We ran DFT (r2SCAN) on K2Cu3FeS4 [P42/nnm] and found that its ρ is 3.88 g/cc, its signed distance to the hull of all other phases (positive above) is -37 meV/atom and its cohesive energy (E_coh) is 3.80 eV per atom.

When MgV2Se4 [I41/amd] is calculated with DFT (r2SCAN), the conduction band edge spin splitting is 0.81 eV.